1. monoclinic Rb2S5Si2 (C2/c, monoclinic): r2SCAN+rVV10 hole mass (at 6° from the normal to the bc plane) 2.9 m_e, hole mass (along b) 4.2 m_e, hole mass (at 6° from c) 17 m_e
2. BiSe2 (C2/m): r2SCAN+rVV10 hole mass (at 10° from the normal to the bc plane) 0.37 m_e, hole mass (along b) 0.47 m_e, hole mass (at 10° from c) 0.90 m_e
3. triclinic K2AgCr2O8·2H2O (P-1, triclinic): r²SCAN hole mass (at 3° from [1−1−1]) 29 m_e
4. monoclinic O3P2 (P2_1, monoclinic): r2SCAN+rVV10 hole mass (at 16° from [10−1]) 0.62 m_e, hole mass (along b) 0.91 m_e, hole mass (at 15° from [101]) 2.9 m_e
5. monoclinic AtC2LaO6 (C2/c, monoclinic): r²SCAN hole mass (along b) 3.3 m_e, hole mass (at 2° from a) 3.3 m_e, hole mass (at 2° from the normal to the ab plane) 17 m_e
6. tetragonal Br7Ca2CsLi2 (I4/mmm, tetragonal): r2SCAN+rVV10 hole mass (in the ab plane) 1.4 m_e
7. orthorhombic AgF3K (Pnma, orthorhombic): r²SCAN hole mass (along a) 0.89 m_e, hole mass (along c) 1.1 m_e
8. tetragonal Br2F4Rb2Rh (I4/mmm, tetragonal): r²SCAN hole mass (in the ab plane) 3.4 m_e, hole mass (along c) 1.8 m_e
9. Sr3Mn2O6 (R-3c): r2SCAN+U hole mass (in the ab plane) 10 m_e, hole mass (along c) 2.0 m_e
10. Sn2IF3 (C2221): r²SCAN hole mass (along a) 0.51 m_e, hole mass (along c) 0.90 m_e, hole mass (along b) 1.7 m_e
11. monoclinic AcCoKO4 (P2_1/m, monoclinic): r2SCAN+U hole mass (at 2° from c) 18 m_e, hole mass (at 2° from the normal to the bc plane) 30 m_e
12. monoclinic CsF3Pu (C2/m, monoclinic): r²SCAN hole mass (along b) 2.3 m_e
13. tetragonal Ba2MnO6Ta (I4/mmm, tetragonal): r2SCAN+U hole mass (in the ab plane) 2.2 m_e, hole mass (along c) 0.33 m_e
14. tetragonal Ga3I4Li (I4/mmm, tetragonal): r2SCAN+rVV10 hole mass (in the ab plane) 0.22 m_e, hole mass (along c) 0.20 m_e
15. YSI (Pmmn): r2SCAN+rVV10 hole mass (along c) 0.74 m_e, hole mass (along a) 1.2 m_e, hole mass (along b) 1.3 m_e
16. triclinic B6Ba2O12Zn (P-1, triclinic): r²SCAN hole mass (at 11° from the normal to the ac plane) 1.8 m_e, hole mass (at 4° from a) 2.1 m_e
17. Li3LaBi2 (P-3m1): r²SCAN hole mass (in the ab plane) 1.1 m_e, hole mass (along c) 0.15 m_e
18. rhombohedral Ca3LaO6Rh (R-3c, rhombohedral): r²SCAN hole mass (in the ab plane) 3.8 m_e, hole mass (along c) 2.6 m_e
19. orthorhombic GaNd4S9Sb (Aea2, orthorhombic): r²SCAN hole mass (along b) 4.1 m_e, hole mass (along a) 4.6 m_e, hole mass (along c) 15 m_e
20. monoclinic Cl8Ga2NpPb (P2/m, monoclinic): r2SCAN+rVV10 hole mass (at 3° from c) 3.0 m_e, hole mass (at 3° from the normal to the bc plane) 8.5 m_e, hole mass (along b) 13 m_e
21. tetragonal AtBi2GdO4 (P4/mmm, tetragonal): r²SCAN hole mass (in the ab plane) 0.35 m_e
22. triclinic Br2S2Th (P-1, triclinic): r2SCAN+rVV10 hole mass (at 13° from [1−11]) 2.3 m_e, hole mass (at 19° from [11−1]) 6.8 m_e, hole mass (at 10° from [1−1−1]) 14 m_e
23. triclinic C26H22N6 (P-1, triclinic): r2SCAN+rVV10 hole mass (at 16° from a) 1.6 m_e, hole mass (at 18° from b) 10 m_e, hole mass (at 4° from the normal to the ab plane) 43 m_e
24. monoclinic C11H16N4O5 (P2_1, monoclinic): r2SCAN+rVV10 hole mass (along a) 1.4 m_e
25. SrAg2MgF6 (P21/c): r²SCAN hole mass (along b) 6.6 m_e, hole mass (at 3° from a) 10 m_e
26. tetragonal F8Li2PbZr (I-4, tetragonal): r²SCAN hole mass (in the ab plane) 16 m_e, hole mass (along c) 4.0 m_e
27. Tl2Sr2US6 (C2/m): r2SCAN+rVV10 hole mass (at 3° from c) 0.72 m_e, hole mass (along b) 1.5 m_e, hole mass (at 3° from the normal to the bc plane) 3.2 m_e
28. Sr3Ir2H12 (P-3m1): r²SCAN hole mass (in the ab plane) 9.8 m_e, hole mass (along c) 7.6 m_e
29. Sr2PdTiO6 (I4/m): r²SCAN hole mass (in the ab plane) 3.7 m_e, hole mass (along c) 1.8 m_e
30. CaFeO2I (C2/m): r2SCAN+U hole mass (along b) 0.31 m_e, hole mass (along a) 17 m_e
31. Cs3BaSr2Cl9 (P-3m1): r2SCAN+rVV10 hole mass (in the ab plane) 3.1 m_e, hole mass (along c) 4.4 m_e
32. tetragonal BaFe2O5Y (P4/mmm, tetragonal): r2SCAN+U hole mass (in the ab plane) 4.9 m_e, hole mass (along c) 0.70 m_e